At the PBEsol on HSE06 geometries level, the Al–Be complex (Al(B)–Be(B)) in h-BN [No. 194] (at the measured lattice, charge +1, spin 1, about C1 symmetry, nucleus: B with 3 N at 1.42 to 1.44 Å, 3.18 Å from the atom with the most spin) shows an isotropic ¹¹B hyperfine coupling constant of -5.44 MHz, a dipolar hyperfine coupling T of ¹¹B (A∥ = a_iso + 2T) of -0.99 MHz, a nuclear quadrupole coupling constant of ¹¹B of 3.55 MHz and an atomic spin population (Voronoi partitioning) of -0.002 electrons. According to DD-PBE0 on HSE06 geometries, B on Si's site next to P on Si's site in Si2N2O [Cmc21] (charge -1, spin 1/2, about C1 symmetry, nucleus: B with 1 O at 1.47 Å and 3 N at 1.57 to 1.59 Å, part of the defect, 3.03 Å from the atom with the most spin) (remark: this charge is never the stable one) has an isotropic ¹¹B hyperfine coupling constant of 69.4 MHz, a dipolar hyperfine coupling T of ¹¹B (A∥ = a_iso + 2T) of 6.10 MHz, a nuclear quadrupole coupling constant of ¹¹B of -0.25 MHz and an atomic spin population (Voronoi partitioning) of 0.056 electrons. According to HSE06, the B–vacancy complex (B(Mg)–V(Mg)) in MgO [No. 225] (charge 0, spin 1/2, about Cs symmetry, nucleus: B with 3 O at 1.39 to 1.45 Å and 2 Mg at 2.40 Å, part of the defect, 3.34 Å from the atom with the most spin) (remark: HSE06, which gave the structure, may spread the hole too far; in a test radical the isotropic part was over 25% off the all-electron value) has an isotropic ¹¹B hyperfine coupling constant of -0.83 MHz and a dipolar hyperfine coupling T of ¹¹B (A∥ = a_iso + 2T) of 0.56 MHz. At the HSE06 level, B on Si's site next to interstitial Ni in diamond cubic Si [Fd-3m] (charge 0, spin 1/2, about Cs symmetry, nucleus: B with 4 Si at 2.07 to 2.17 Å and 1 Ni at 2.10 Å, part of the defect, 2.1 Å from the atom with the most spin) (remark: in a test radical the isotropic part was over 25% off the all-electron value) shows an isotropic ¹¹B hyperfine coupling constant of 3.46 MHz and a dipolar hyperfine coupling T of ¹¹B (A∥ = a_iso + 2T) of -2.59 MHz. At the HSE06 level, the B–Si complex (B(C)–Si(C)) in 4H-CSi (4H polytype, charge 0, spin 1/2, on the quasi-cubic site of C and the quasi-cubic site of C, about C1 symmetry, nucleus: B with 4 Si at 1.92 to 1.98 Å, part of the defect and with the most spin) (remark: in a test radical the isotropic part was over 25% off the all-electron value) shows an isotropic ¹¹B hyperfine coupling constant of 20.9 MHz and a dipolar hyperfine coupling T of ¹¹B (A∥ = a_iso + 2T) of 16.3 MHz.